First-principles data

- AlN(0001), with three F for every four top Al atoms, recoil ejection of AlF from the surface, kick along the outward normal to the group AlF as a whole, which has 3 Al-N bonds to the surface and whose Al lies 1.67 Å below the highest atom, 1.00 nm² cell at 0 K: r2SCAN meta-GGA mean length of its Al–N bonds with the surface prior to the kick 1.92 angstrom, d(Al-F) within the group, prior to the kick 1.68 angstrom, pre-recoil total Bader charge of the fragment 1.55 e, pre-kick Bader charge of the kicked Al 2.42 e, average QTAIM charge of the N atoms directly bonded to it before the impulse -2.37 e